DFT results

A sheet of GaP was studied in HSE06, where its calculated bandgap energy equals 2.23 eV.

ordered PbSi₁.₅Ge₂.₅ (No. 119) (cell parameters taken from Sn₂Si₃Ge₅) was studied in PBEsol, where its calculated bandgap energy equals 0.00 eV.